Computed values

r²SCAN run on Y3Ni8Ge8 (I4/mmm), (118) surface, no spin finished: WF = 4.27 eV
r²SCAN run on TaCoB3 (111) (Cmcm), no spin finished: WF = 4.58 eV